Computed values

Formula  Space group  Case  Functional  Remark  E_a = E_f + E_m for diffusion in the ab plane mediated by W antisite-vacancy pairs at 300 °C, effective value [eV]  Effective activation energy for divacancy-mediated diffusion in the basal plane at 300 °C (formation + migration) [eV]
hexagonal WAl5  P6322, No. 182  0.2 at% Al above stoichiometry  RPBE + dilute-defect thermodynamics  the same calculation in r2SCAN missed its lab check on diffusion in compounds; a lower path may exist  5.99  5.46